RuSi (space group Pm-3m), in tension along [211], other stresses relaxed by DFT (r2SCAN) (remark: past the first instability in r2SCAN) => distance between the Ru-Si neighbours that the load stretches most (at 7.5% tensile strain) 2.713 Å, distance between the Ru-Si neighbours that the load stretches most (at 10% tensile strain) 2.779 Å, distance between the Ru-Si neighbours that the load stretches most (at 12.5% tensile strain) 2.845 Å, distance between the Ru-Si neighbours that the load stretches most (at 15% tensile strain) 2.912 Å, distance between the Ru-Si neighbours that the load stretches most (at 17.5% tensile strain) 2.979 Å, distance between the Ru-Si neighbours that the load stretches most (at 20% tensile strain) 3.047 Å
Ru (space group No. 194), ordered alloy with Si substituting for 1 of 16 Ru atoms, neutral Ru15Si cell of symmetry P-6m2, in tension along [0001], other stresses relaxed by DFT (r2SCAN) (remark: run without spin, though a magnetic state lies lower at the highest stress) => distance between the Ru-Si neighbours that the load stretches most (at 0% tensile strain) 2.626 Å, distance between the Ru-Si neighbours that the load stretches most (at 1% tensile strain) 2.646 Å, distance between the Ru-Si neighbours that the load stretches most (at 2.5% tensile strain) 2.677 Å, distance between the Ru-Si neighbours that the load stretches most (at 5% tensile strain) 2.733 Å, distance between the Ru-Si neighbours that the load stretches most (at 7.5% tensile strain) 2.797 Å, distance between the Ru-Si neighbours that the load stretches most (at 8.8% tensile strain) 2.835 Å